Calculated properties

| crystal | symmetry | system | method | remark | surface energy [J m⁻²] | observed |
|---|---|---|---|---|---|---|
| Ag4Al5 (001) | P-1 | 13.5 Å thick | EAM (force field) | - | 0.89 | - |
| ordered Cd0.5Hg0.5O (11-20) | R-3m | 7.0 Å thick | SevenNet-l3i5 (machine-learned potential) | - | 0.37 | - |
| Zn5Se2Te3 | Imm2 | (100) surface, 8.3 Å film | Stillinger-Weber (force field) | - | 0.78 | - |
| MgCuP (110) | F-43m | 6.1 Å thick | r²SCAN | - | 0.88 | - |
| AuCu4 (110) | I4/mmm | 5.8 Å thick | OFR2 | doubtful: it includes the strain energy of another functional's geometry | 1.51 | Cu0.8Au0.2 (alloy): mean surface energy = 1.16 J/m² (1123 K) |
| MnCoPtGa (110) | F-43m | 8.4 Å thick | MS1 | doubtful: it includes the strain energy of another functional's geometry | 1.88 | - |
| Co5Si (110) | P4/mmm | 9.1 Å thick | HSE | doubtful: it includes the strain energy of another functional's geometry | 1.46 | - |
| Pd4NiIn5 (101) | P4/mmm | 12.6 Å thick | PET-OMat-S (machine-learned potential) | - | 1.02 | - |
| Hf2RuRh (110) | P4/mmm | 9.1 Å thick | r²SCAN | - | 1.91 | - |
| ZnSiO3 (010) | Pnc2 | 3.6 Å thick | optB88-vdW | doubtful: it includes the strain energy of another functional's geometry | 1.57 | - |
| ordered Cs0.5Rb0.5PbBi (010) | Imm2 | 7.0 Å thick | HSE | - | 0.13 | - |
| RhNi2Al3 (110) | P4/mmm | 12.3 Å thick | MACE-MPA-0 (machine-learned potential) | - | 1.58 | - |
| ZrCo2Al | Fm-3m | (110) surface, 10.6 Å film | LDA | doubtful: it includes the strain energy of another functional's geometry | 2.21 | - |
| Pu2Ni2In | P4/mbm | (100) surface, 10.6 Å film | r²SCAN | not the ground state; doubtful: it includes the strain energy of another functional's geometry | 0.71 | - |
| Sr3Al2Ge2 (010) | Immm | 4.8 Å thick | GGA-PBEsol | - | 0.80 | - |
| Rh5Cu (101) | P4/mmm | 7.8 Å thick | HSE | doubtful: it includes the strain energy of another functional's geometry | 2.36 | - |
| Ti4MnBi2 (100) | I4/mcm | 10.4 Å thick | GGA-PBEsol | - | 1.47 | - |
| LaYCrN4 (100) | P21/m | 10.5 Å thick | r²SCAN | - | 1.32 | - |
| Rb2Au2SeTe | Amm2 | (010) surface, 7.0 Å film | PET-MAD-S 1.6 (machine-learned potential) | doubtful: the cells may differ in a second way, such as a distortion that only some of them made, so their differences needn't come from the stated change | 0.18 | - |
| TiNb (110) | P4/nmm | 4.6 Å thick | GGA-PBEsol | - | 2.05 | - |
| Bi3SeS3 | P21/m | (010) surface, 7.7 Å film | HSE | doubtful: it includes the strain energy of another functional's geometry | 0.11 | - |
| MgBe2P2 (11-20) | P-3m1 | 10.9 Å thick | LAK | doubtful: it includes the strain energy of another functional's geometry | 0.84 | - |
| Ru6Al5P (001) | Immm | 6.3 Å thick | GGA-PBEsol | - | 2.46 | - |
| Ir2Zn2B (100) | P4/mbm | 11.3 Å thick | MS-PBEl | doubtful: it includes the strain energy of another functional's geometry | 2.48 | - |
| Sr2Pd | Pnma | (001) surface, 14.5 Å film | HSE | doubtful: it includes the strain energy of another functional's geometry | 0.36 | - |
| LaIr4Ge6 (001) | I-42m | 4.5 Å thick | optB88-vdW | doubtful: it includes the strain energy of another functional's geometry | 1.26 | - |
| NbVB (100) | I4/mmm | 6.6 Å thick | r²SCAN | - | 3.40 | - |
| GaO (110) | Imm2 | 5.8 Å thick | GGA-PBEsol | - | 1.93 | - |
| CaRuCoSi2 | I-4m2 | (100) surface, 6.0 Å film | GGA-PBEsol | - | 2.08 | - |
| RhZnSb (110) | F-43m | 17.1 Å thick | HSE | doubtful: it includes the strain energy of another functional's geometry | 1.01 | - |
| Ca4BiTe2Br (100) | I4/mmm | 9.4 Å thick | r²SCAN | - | 0.37 | - |
| ScPtIn2 | Cmcm | (001) surface, 15.1 Å film | HSE | doubtful: it includes the strain energy of another functional's geometry | 1.29 | - |